1. one Se atom on free-standing graphene with a divacancy whose 4 rim atoms each carry one H: transition-state theory on r2SCAN+rVV10 (remark: not checked against measurements; the atom probably desorbs more easily than it passes; rough, by a factor of ten or more; no tunnelling) log10 k (k in s⁻¹) for crossing the sheet's penetration barrier at 25 °C, starting from the landing site -24.7, log10 ν₀ for crossing through the sheet from the landing site, 25 °C (ν₀ in s⁻¹) 12.0, log10 k (k in s⁻¹) for crossing the sheet's penetration barrier at 400 °C, starting from the landing site -4.2, log10 ν₀ for crossing through the sheet from the landing site, 400 °C (ν₀ in s⁻¹) 12.0
2. one H2 molecule on free-standing graphene with a four-atom hole (one C and its three neighbours): transition-state theory on HSE06-D3(BJ) on r2SCAN+rVV10 geometries (remark: not checked against measurements; rough, by a factor of ten or more; no tunnelling) log₁₀ of the per-pore translocation rate in s⁻¹ from gas at 25 °C and 1 bar -13.9, log₁₀ of the per-pore translocation rate in s⁻¹ from gas at 400 °C and 1 bar -2.5
3. one S atom on free-standing monolayer h-BN with a four-atom hole (one B and its three neighbours): transition-state theory on HSE06-D3(BJ) on r2SCAN+rVV10 geometries (remark: not checked against measurements; bonds of the sheet break open; only between two bound sites, not for getting free; leaving the opening costs more; rough, by a factor of ten or more; no tunnelling) log10 k (k in s⁻¹) for crossing the sheet's penetration barrier at 25 °C, starting from the landing site 6.6, log10 k (k in s⁻¹) for crossing the sheet's penetration barrier at 400 °C, starting from the landing site 10.0
4. one Br atom on free-standing monolayer h-BN with a four-atom hole (one N and its three neighbours) whose 6 rim atoms each carry one H: transition-state theory on rev-vdW-DF2 on r2SCAN+rVV10 geometries (remark: not checked against measurements; the atom probably desorbs more easily than it passes; rough, by a factor of ten or more; no tunnelling) log10 k (k in s⁻¹) for crossing the sheet's penetration barrier at 25 °C, starting from the landing site -17.2, log10 k (k in s⁻¹) for crossing the sheet's penetration barrier at 400 °C, starting from the landing site -1.3